Computed values

## In-Ga-Zn oxide (amorphous, 1:3:2 metal atomic ratio), In atom (with a share of the trapped electrons; neighbours O at 2.07, 2.18, 2.26 and 2.29 Å; nearest metal Ga at 2.70 Å; 1.71 Å from the defect) at an O vacancy (charge 0; the missing O was bonded to 2 In and 1 Ga; nearest metals Ga at 1.6 Å, In at 1.7 Å, In at 2.2 Å, Zn at 2.7 Å and Ga at 2.7 Å)
LAK on r2SCAN geometries results
remark: such values missed their lab check, which had only other elements; a learned potential made the glass
quadrupole coupling C_Q of ¹¹⁵In: 389 MHz
field-gradient asymmetry η: 0.30

## amorphous InGaZnO₄ quenched at 270 K/ps, In atom (bonded to 5 O and 1 H; to 6 O without the defect; 2.13 Å from the defect) at an O vacancy holding one H (charge +1; as H on metal; the missing O was bonded to 1 In, 1 Ga and 1 Zn; nearest metals Ga at 1.8 Å, Zn at 1.9 Å, In at 2.2 Å, Zn at 3.2 Å and Ga at 3.2 Å)
HSE06 on r2SCAN geometries results
remark: such values missed their lab check, which had only other elements; a learned potential made the glass
quadrupole coupling C_Q of ¹¹⁵In: 215 MHz

## In-Ga-Zn oxide (amorphous, 4:2:3 metal atomic ratio), In atom (bonded to 5 O; 2.59 Å from the defect) at interstitial H (charge +1; as a hydroxyl; nearest metals Zn at 2.4 Å, In at 2.5 Å, Zn at 2.5 Å, In at 2.6 Å and In at 2.6 Å)
HSE06 on r2SCAN geometries results
remark: such values missed their lab check, which had only other elements; a learned potential made the glass; the sign means little, as η is near 1
quadrupole coupling C_Q of ¹¹⁵In: -208 MHz

## a-In-Ga-O (cation ratio In:Ga = 1:1), In atom (bonded to 5 O; 3.23 Å from the defect) at interstitial H (charge -1; as a hydroxyl; nearest metals Ga at 2.4 Å, Ga at 2.4 Å, Ga at 2.6 Å, In at 2.9 Å and In at 3.1 Å)
HSE06 on r2SCAN geometries results
remark: such values missed their lab check, which had only other elements; a learned potential made the glass; it may ionize in a larger cell; metals trap two of the electrons, and in HSE06 such forms are almost never as stable as charge +1; includes a lasting rearrangement of the glass
quadrupole coupling C_Q of ¹¹⁵In: -266 MHz